Calculations on rhombohedral Li2Ga3SbO8 (space group No. 166) with DFT (r2SCAN) yield a calculated smallest direct gap including spin–orbit coupling (SOC) of 3.72 eV. Calculations on orthorhombic Sc5AgIn6 (space group No. 71) with DFT (r2SCAN) yield a PDOS(EF) of scandium 3d orbitals per eV per atom of Sc of 0.84, a PDOS(EF) of silver 4d orbitals per eV per atom of Ag of 0.070, a PDOS(EF) of indium 5s orbitals per eV per atom of In of 0.028 and a PDOS(EF) of indium 5p orbitals per eV per atom of In of 0.24. With r2SCAN shifted to the HSE06 gap, we obtain for tetragonal KLiAgPS4 (space group No. 82) an ordinary refractive index at 589 nm of 2.25 and a refractive index along the c axis at 589 nm of 2.18. Calculations on monoclinic ordered Sr0.5Ca0.5O2 (space group No. 12) with DFT (r2SCAN) yield an electron DOS effective mass of 2.8 m_0, a conduction-band effective DOS at room temperature of 1.2e+20 cm^-3, a ΔE to next CB of 2.07 eV, a hole effective mass of 2.4 m_0, a density of states effective mass of holes of 5.8 m_0 and a valence-band effective DOS at room temperature of 3.5e+20 cm^-3. With DFT (r2SCAN), we obtain for tetragonal Sc5Ir4Sn (space group No. 123) an incompressibility of 132 GPa. Calculations on K2HgPu3O12 (space group P-1) with r2SCAN+U yield a heat of formation of -2.1 eV per atom. With r2SCAN+rVV10, we obtain for tetragonal SnO (space group No. 87) a ΔE_hull of 162 meV per atom, an atomization energy per atom of 4.46 eV per atom, a density of 5.23 g cm⁻³ and a formation enthalpy with spin-orbit coupling of -1.291 eV per atom. As measured, SnO (P4/nmm) has a cohesive energy of 837.1 kJ/mol (enthalpy of atomisation at 298.15 K) and a formation enthalpy of -1.481 eV/atom (298 K). As measured, SnO (tetragonal, PbO (red) type, P4/nmm) has a density of 6.4 g/cm³ (X-ray). Calculations on trigonal TlMgUBr6 (space group No. 163) with r2SCAN+U yield a Vzz(Tl) of -1.74 ×10²¹ V/m², a Tl quadrupolar asymmetry parameter ηQ of 0.00, a Vzz(Mg) of -0.122 ×10²¹ V/m², a Mg quadrupolar asymmetry parameter ηQ of 0.00, a Mg quadrupolar coupling constant CQ (absolute value) of 0.586 MHz and a highest Mg NQR frequency of 0.176 MHz.